crystal  space group  functional  cohesive energy per atom [eV/atom]
spinel Cr2MnS4  -  r²SCAN  4.25
Ni2P  P-62m  r²SCAN  4.72
farringtonite Mg3P2O8  P21/c  r2SCAN+rVV10  5.61
cubic perovskite MnRbF3  -  r²SCAN  4.33